Q: What does PBEsol give for V2Pd3(100) (space group #63) (thickness t = 13.5 Å)?
A: The WF is 4.6 eV.

Task: estimate the PBEsol result for Sr2Mg6Sn3(10-10) (space group #189) (thickness t = 7.5 Å).
Answer: WF 3.5 eV

Task: estimate the r2SCAN result for Au2AgZn4(0001) (space group #166) (thickness t = 13.8 Å) (remark: doubtful).
Answer: WF 4.2 eV

Task: estimate the EV93 result for Pt3Ni(110) (space group #47) (thickness t = 8.8 Å).
Answer: WF 4.8 eV

Task: estimate the PBEsol result for a thin (0001)-oriented layer of Pt2In3 (with a thickness of about 11 Å) (remark: doubtful).
Answer: WF 4.2 eV

Task: estimate the vdW-DF3-opt1 result for the (10-10) surface plane of niobium (Nb) (space group #194) (thickness t = 4.7 Å).
Answer: WF 4.1 eV
Experiment gives Nb (Im-3m) a work function of 3.99 eV (clean surface in vacuum).

Task: estimate the WC result for Hf2ZrIrAu2Al3(010) (space group #38) (thickness t = 17.5 Å).
Answer: WF 3.7 eV

Task: estimate the rev-vdW-DF2 result for HfIrAl2(010) (space group #63) (thickness t = 19.1 Å).
Answer: WF 3.8 eV

Task: estimate the PBEsol result for the (11-20) surface of CoPt3 (space group R-3m) (5.4 Å film).
Answer: WF 5.3 eV

Q: What does PBEsol give for Zr2TiIr2In3(010) (space group #38) (thickness t = 6.4 Å)?
A: The WF is 4.2 eV.

Q: What does r²SCAN+SOC give for cubic dizirconium carbide(001) (thickness t = 7.0 Å)?
A: The WF is 3.5 eV.

Q: What does WC give for the (110) surface of Sc3PdNi2 (space group P4/mmm) (6.7 Å film)?
A: The WF is 3.1 eV.

Q: What does LDA give for B8 aluminum phosphide(10-10) (thickness t = 15.5 Å)?
A: The WF is 5.8 eV.

Q: What does PBEsol give for Pt2Sn5(10-11) (space group #166) (thickness t = 7.8 Å)?
A: The WF is 4.2 eV.

Task: estimate the LDA result for ZrInSn(001) (space group #63) (thickness t = 10.4 Å).
Answer: WF 4.3 eV

Q: What does HSE06+D3(BJ) give for a 2D sheet of Cu2Sb2S5 (space group #12) (1 ML)?
A: The WF is 6.3 eV.

Task: estimate the r²SCAN+rVV10 result for AuCrTe2(11-20) (space group #166) (thickness t = 3.9 Å).
Answer: WF 5.3 eV

Task: estimate the HSE06 result for the (001) surface of Ti2VSi6 (space group C222) (19.4 Å film).
Answer: WF 3.6 eV

Task: estimate the PBEsol result for double perovskite Ba2YMoO6(110) (thickness t = 11.8 Å).
Answer: WF 3.0 eV

Task: estimate the LDA result for a 2D sheet of Lu2SnCl2 (space group #164) (1 ML).
Answer: WF 3.6 eV

Q: What does r²SCAN+D3(BJ)-ATM give for AuCu(101) (space group #141) (thickness t = 10.3 Å)?
A: The WF is 4.7 eV.

Task: estimate the LDA result for the (010) surface of Ni2Zr2Ge3 (space group Cmcm) (8.5 Å film).
Answer: WF 4.5 eV

Task: estimate the HSE06 result for Pd4AgSn(100) (space group #12) (thickness t = 16.8 Å).
Answer: WF 4.5 eV

Task: estimate the r²SCAN+SOC result for Y3AgZn2(110) (space group #123) (thickness t = 10.0 Å).
Answer: WF 3.5 eV

Task: estimate the optPBE-vdW result for Ir3Sn4(10-11) (space group #166) (thickness t = 10.7 Å).
Answer: WF 4.5 eV

Task: estimate the LDA result for BaMg2Sn2(100) (space group #129) (thickness t = 9.7 Å).
Answer: WF 3.7 eV

Task: estimate the r2SCAN result for CaCo2Sb2(100) (space group #139) (thickness t = 8.5 Å).
Answer: WF 4.3 eV

Q: What does TM give for ordered SrMg0.5Zn0.5(110) (space group #225) (thickness t = 11.2 Å)?
A: The WF is 2.9 eV.

Task: estimate the r2SCAN result for Ti2Co3Al2(11-20) (space group #160) (thickness t = 4.1 Å) (remark: doubtful).
Answer: WF 3.9 eV

Task: estimate the r2SCAN result for ZnIn2GeN4(100) (space group #121) (thickness t = 9.5 Å).
Answer: WF 5.8 eV

Task: estimate the HSE06 result for a thin (110)-oriented layer of V2MoMn (with a thickness of about 8 Å).
Answer: WF 4.8 eV

Task: estimate the LDA result for ScNbRuRh(110) (space group #216) (thickness t = 6.7 Å).
Answer: WF 4.1 eV